Computed values

According to rev-vdW-DF2//r2SCAN+rVV10, the reaction O-InMe2* + H2O → O-InMe(OH)* + CH4 (co-reactant's ligand exchange; following O-H* + InMe3 → O-InMe2* + CH4; the grafted In is bonded to one O and one OH of the surface) on SiO2(101) surface (α-cristobalite) bearing 4.9 OH/nm² as single silanols (cell cross-section 1.63 nm² parallel to the surface) (remark: r2SCAN+rVV10 missed its lab check on barriers) has an Ea (relative to the adsorbed state) of 1.15 eV, an apparent activation energy (TS relative to the separated reactants) of 0.45 eV and an energy barrier of the reverse surface reaction, from adsorbed products of 1.49 eV.
According to r2SCAN+rVV10, the etch step H(g) → H (on the site's own Si), with the surface's Ge-Si parted (the first reaction of H• near the Si-Ge dimer bond of (*Ge)2(*GeH)SiH; Ge in place of three of the site's Si neighbours) on Si(100)-(2×1) surface with every surface dimer terminated by one H per atom (simulation cell with a 1.18 nm² cross-section parallel to the surface) (remark: this method missed its lab check on barriers; another bond may react more easily; no saddle was found; semilocal DFT tends to lower or remove radicals' barriers) has a ΔE‡ relative to the initial state of 0.00 eV.